Simulation summary

When In₂GaAl₂P₃Sb₂ (No. 5) is calculated with r2SCAN, the volume is 25.8 Å³ per atom.